Simulation summary

We ran DFT (LDA) on ordered Hf$_{0.75}$Zr$_{0.25}$IrSn in Pm (remark: doubtful: it includes the strain energy of another functional's geometry) and found that its alloy formation enthalpy from the Pnma parent compounds HfIrSn and ZrIrSn is 0.401 meV per atom.